Simulation summary

- Mo5Ru3 (space group Cmmm): SCAN+rVV10 formation enthalpy 0.17 eV atom⁻¹
- P3Cl (space group Cmc2_1): SevenNet-l3i5+D3(BJ) (machine-learned potential) (remark: doubtful: it relaxed to a cell whose proportions differ from the given one's by over 8%) min. optical phonon freq. at Γ (imag. as negative) -255.6 cm⁻¹
- BaCa2C3N6 (space group C2/m): PBEsol speed of sound (longitudinal, polycrystalline) 5.477 km/s, polycrystalline transverse sound velocity 2.391 km/s, Debye temperature Θ_D from the average sound velocity 319.6 K
- W2TiMoSe8 (space group P3m1): r2SCAN+rVV10 min. optical phonon freq. at Γ (imag. as negative) 15.17 cm⁻¹
- MgYScIn (space group F-43m): SG4 bulk modulus K 60 GPa
- InGaAlN3 (space group P3m1), +1% axial strain in the [0001] direction: HSE06 calculated electronic band gap 1.86 eV
- TiReSn2S8 (space group C2/m): r2SCAN+D3(BJ) V/N 21.6 Å³/atom
- La4Mg3Ga (space group R-3m), +3% axial strain in the [1-100] direction: HSEsol V/N 29.6 Å³/atom